* Fe-Ni-Al compound Fe4NiAl5 [P4/mmm], Pt_Ni defect, substitution level 1/4: r2SCAN (remark: doubtful) substitution energy E_sub -2.35 eV
* Cs3RbHg2Sn2 [Pm], Ba substituting for Rb, 1 in 4: HSE06 (remark: doubtful) substitution energy E_sub -0.17 eV
* InVO4 [Cmcm], Na substituting for In, 1 in 6: HSE06 substitution energy E_sub 4.69 eV
* C2N2Nb3Ta5 [P3m1], vanadium on the niobium site (site 1 of 3), substitution level 1/12: r2SCAN+rVV10 substitution energy E_sub 0.35 eV